monoclinic Y<sub>8</sub>Cu<sub>2</sub>S [C2/m] / r2SCAN / second-order elastic constant C<sub>11</sub> 78.9 GPa / second-order elastic constant C<sub>12</sub> 28.4 GPa / second-order elastic constant C<sub>13</sub> 34.5 GPa / second-order elastic constant C<sub>22</sub> 89.8 GPa / second-order elastic constant C<sub>23</sub> 43.9 GPa / second-order elastic constant C<sub>33</sub> 78.3 GPa
C6H8Cl4N4Pd [P21/c] / r²SCAN+rVV10 / second-order elastic constant C<sub>11</sub> 39.4 GPa / second-order elastic constant C<sub>12</sub> 18.3 GPa / second-order elastic constant C<sub>13</sub> 39.9 GPa / second-order elastic constant C<sub>22</sub> 30.4 GPa / second-order elastic constant C<sub>23</sub> 15.9 GPa / second-order elastic constant C<sub>33</sub> 54.8 GPa
tetragonal SrScSi [P4/nmm] / r2SCAN / second-order elastic constant C<sub>11</sub> 96.4 GPa / second-order elastic constant C<sub>12</sub> 20.2 GPa / second-order elastic constant C<sub>13</sub> 27.2 GPa / second-order elastic constant C<sub>33</sub> 70.0 GPa / second-order elastic constant C<sub>44</sub> 31.2 GPa / second-order elastic constant C<sub>66</sub> 42.9 GPa
triclinic C<sub>20</sub>H<sub>12</sub>Cd<sub>3</sub>N<sub>14</sub>S<sub>6</sub> [P-1] / r²SCAN+rVV10 / second-order elastic constant C<sub>24</sub> 5.8 GPa / second-order elastic constant C<sub>25</sub> 1.4 GPa / second-order elastic constant C<sub>26</sub> -4.1 GPa / second-order elastic constant C<sub>34</sub> -0.1 GPa / second-order elastic constant C<sub>35</sub> 7.7 GPa / second-order elastic constant C<sub>36</sub> -1.3 GPa
monoclinic Ba<sub>2</sub>Fe<sub>2</sub>P<sub>2</sub>N [C2/m] / r2SCAN / second-order elastic constant C<sub>44</sub> 30.6 GPa / second-order elastic constant C<sub>55</sub> 39.3 GPa / second-order elastic constant C<sub>66</sub> 44.3 GPa / second-order elastic constant C<sub>15</sub> -3.5 GPa / second-order elastic constant C<sub>25</sub> 9.9 GPa / second-order elastic constant C<sub>35</sub> -6.9 GPa
trigonal CuInS<sub>2</sub> [P3m1] / r2SCAN / second-order elastic constant C<sub>11</sub> 101 GPa / second-order elastic constant C<sub>12</sub> 56.6 GPa / second-order elastic constant C<sub>13</sub> 40.5 GPa / second-order elastic constant C<sub>33</sub> 132 GPa / second-order elastic constant C<sub>44</sub> 13.8 GPa / second-order elastic constant C<sub>14</sub> 0.2 GPa
cubic AuSb<sub>2</sub> [Pa-3] / r2SCAN / second-order elastic constant C<sub>11</sub> 133 GPa / second-order elastic constant C<sub>12</sub> 55.7 GPa / second-order elastic constant C<sub>44</sub> 24.7 GPa
orthorhombic SrCaMgBi<sub>2</sub> [Cmc2<sub>1</sub>] / r²SCAN+rVV10 / second-order elastic constant C<sub>44</sub> 17.6 GPa / second-order elastic constant C<sub>55</sub> 28.0 GPa / second-order elastic constant C<sub>66</sub> 36.1 GPa
Y4N2Se2S [C2/m] / r2SCAN / second-order elastic constant C<sub>44</sub> 49.3 GPa / second-order elastic constant C<sub>55</sub> 26.4 GPa / second-order elastic constant C<sub>66</sub> 59.7 GPa / second-order elastic constant C<sub>15</sub> -16.1 GPa / second-order elastic constant C<sub>25</sub> -8.9 GPa / second-order elastic constant C<sub>35</sub> -3.8 GPa
triclinic Gd<sub>4</sub>Hf<sub>3</sub>O<sub>12</sub> [P-1] / r2SCAN / second-order elastic constant C<sub>24</sub> 7.3 GPa / second-order elastic constant C<sub>25</sub> -5.8 GPa / second-order elastic constant C<sub>26</sub> -3.3 GPa / second-order elastic constant C<sub>34</sub> 3.8 GPa / second-order elastic constant C<sub>35</sub> 22.3 GPa / second-order elastic constant C<sub>36</sub> -12.2 GPa
orthorhombic NbVS<sub>2</sub> [Pnma] / r2SCAN / second-order elastic constant C<sub>44</sub> 69.2 GPa / second-order elastic constant C<sub>55</sub> 64.2 GPa / second-order elastic constant C<sub>66</sub> 127 GPa
monoclinic Sr<sub>3</sub>Zn<sub>2</sub>Ge<sub>4</sub> [C2/m] / r2SCAN / second-order elastic constant C<sub>11</sub> 87.3 GPa / second-order elastic constant C<sub>12</sub> 31.8 GPa / second-order elastic constant C<sub>13</sub> 24.8 GPa / second-order elastic constant C<sub>22</sub> 117 GPa / second-order elastic constant C<sub>23</sub> 29.2 GPa / second-order elastic constant C<sub>33</sub> 108 GPa
triclinic Nd<sub>2</sub>Mo<sub>4</sub>O<sub>15</sub> [P-1] / r2SCAN / second-order elastic constant C<sub>45</sub> -0.1 GPa / second-order elastic constant C<sub>46</sub> 1.6 GPa / second-order elastic constant C<sub>56</sub> 6.2 GPa
monoclinic Sr<sub>2</sub>TmTaO<sub>6</sub> [P2<sub>1</sub>/c] / r2SCAN / second-order elastic constant C<sub>11</sub> 259 GPa / second-order elastic constant C<sub>12</sub> 118 GPa / second-order elastic constant C<sub>13</sub> 96.6 GPa / second-order elastic constant C<sub>22</sub> 262 GPa / second-order elastic constant C<sub>23</sub> 85.2 GPa / second-order elastic constant C<sub>33</sub> 287 GPa
triclinic Ba<sub>3</sub>WO<sub>6</sub> [P-1] / r2SCAN / second-order elastic constant C<sub>45</sub> -1.3 GPa / second-order elastic constant C<sub>46</sub> -8.5 GPa / second-order elastic constant C<sub>56</sub> -5.3 GPa
AuGa [Pnma] / r2SCAN / second-order elastic constant C<sub>44</sub> 50.7 GPa / second-order elastic constant C<sub>55</sub> 45.8 GPa / second-order elastic constant C<sub>66</sub> 40.8 GPa